Computed values

W2S3Se (#8), at a pressure of 2 GPa by PBE+D3(BJ) → directionally averaged hole effective mass (harmonic mean) 0.613 mₑ
Ag2NiSn (Pmmn) by SevenNet-0 (machine-learned potential) → lowest ω_opt(Γ) (< 0 if imaginary) 16.85 cm-1
Bi2RuAlO6 (bismuth ruthenium aluminum oxide) (#148) by HSE06 → total magnetic moment per atom 0.10 μB per atom
Ca-Mn-Bi compound CaMnBi2 (#129), strained +1.5% in shear between [110] and [001] by PW91 (remark: not the ground state) → computed VBM–CBM gap 0.00 eV [experiment: unstrained CaMnBi2 (P4/nmm): band gap = 0 eV (a metal, no gap)]
Sc5InN6 (P2/m), -1% uniaxial strain along [010] by PBE → average volume per atom 11.7 Å^3/atom
InB2N2P (#156) by r²SCAN+D3(BJ) → mass per unit volume 5.337 g cm⁻³, ⟨dNN⟩ 1.787 Å, lattice parameter along the a axis 2.658 Å, length of lattice vector c 9.938 Å, average distance from the In site to the atoms in its nearest-neighbour shell 2.261 Å
HfWO5 (hafnium tungsten oxide) (#107) by PBE (remark: doubtful) → directionally averaged hole effective mass (harmonic mean) 1.547 mₑ
AgSbHf2O6 (#146) by PBE → mass per unit volume 7.161 g cm⁻³, ⟨dNN⟩ 2.051 Å, lattice parameter along the a axis 5.561 Å
Cd2AsCl (#187) by PBE → density of states within about 0.2 eV of the Fermi energy 0.272 states/eV per atom, average band velocity magnitude at EF 3.760 10⁵ m/s
TaVC2 (tantalum vanadium carbide) (#166) by PBEsol → Debye temperature derived from elastic moduli 711.6 K
KAsO2 (potassium arsenite) (#57), -1% isotropic strain within the (100) plane by PBEsol → lowest ω_opt(Γ) (< 0 if imaginary) 38.27 cm-1, one-third of the trace of the high-frequency dielectric tensor 3.288, static refractive index n(0) averaged over directions 1.813
In2GaAl2Sb5 (Imm2) by PBE → formation enthalpy -0.14 eV atom⁻¹
HfZrTiN3 (hafnium zirconium titanium nitride) (#164), P-3m1 chemical order, 33% hetero-pairs by r2SCAN (remark: doubtful: it includes the strain energy of another functional's geometry) → relative energy vs. P3m1 ordering 1.043 meV/atom
In4Te2SeS (P3m1), -2% biaxial strain in the (0001) plane by PBE+D3(BJ) → lattice parameter along the a axis 4.066 Å, length of lattice vector c 17.19 Å, mass per unit volume 5.571 g cm⁻³, ⟨dNN⟩ 2.707 Å, shortest Se–neighbor distance in the first coordination shell 2.669 Å, maximum distance from Se to its first-shell neighbors 2.669 Å
α-cristobalite SiO2 (P41212), +1.5% shear strain between [110] and [001] by PBEsol → lowest ω_opt(Γ) (< 0 if imaginary) 32.37 cm-1
KIn2CSb (#99) by PET-OMat-S (machine-learned potential) → average volume per atom 28.7 Å^3/atom
Mg4MnO6 (magnesium manganese oxide) (#167) by r2SCAN → computed k-mesh bandgap (can be wider than the actual bandgap, values under 0.1 eV given as 0) 3.10 eV
Ta3SiGe4 (#215) by PBE → lowest ω_opt(Γ) (< 0 if imaginary) -37.58 cm-1
Sc5YN6 (C2/m) by MACE-MPA-0 (machine-learned potential) → lowest ω_opt(Γ) (< 0 if imaginary) 164.2 cm-1
MgZn2O3 (magnesium zinc oxide) (#8), -1% isotropic strain within the (001) plane by PBE → maximum distance from Mg to its first-shell neighbors 1.996 Å, relative change in the (001) interplanar spacing 0.965 %
TiNbSi4 (F222) by PBE → maximum distance from Si to its first-shell neighbors 3.266 Å
SnSi3 (R3m), +1.5% uniaxial strain along [0001] by RPBE → energy relative to the unstrained structure 2.421 meV/atom, stress along the uniaxial loading direction (positive for tension) 2.002 GPa
Ni4GeSi3 (Pm), +3.38% shear strain between [001] and [100] by LDA → density of states within about 0.2 eV of the Fermi energy 0.299 states/eV per atom
Sn4S7Se (#160) by PBE → computed VBM–CBM gap 0.91 eV
Li2RhScO4 (P-3m1), at 2.5 GPa by PBEsol → average volume per atom 11.8 Å^3/atom
CrMoN2 (chromium molybdenum nitride) (#156), at the lattice parameters of WMoN2 by PBEsol → density of states within about 0.2 eV of the Fermi energy 0.416 states/eV per atom, spin polarization near the Fermi level 13.53 %
Pb2SnTiO6 (lead tin titanium oxide) (#25) by PBEsol → directionally averaged hole effective mass (harmonic mean) 0.556 mₑ
HfNi3B4 (P63/m) by PBE → formation enthalpy -0.40 eV atom⁻¹
Ta2VN3 (tantalum vanadium nitride) (#174), -2.25% isotropic strain within the (0001) plane by LAK → average volume per atom 10.6 Å^3/atom
In3GaTe2Se2 (F222), +2% uniaxial strain along [001] by WC → average volume per atom 28.8 Å^3/atom
HfMoN2 (P4/mmm) by PBEsol → density of states within about 0.2 eV of the Fermi energy 0.604 states/eV per atom, average band velocity magnitude at EF 5.090 10⁵ m/s
Pb2SSe (P4/mmm) by LDA → formation enthalpy -0.56 eV atom⁻¹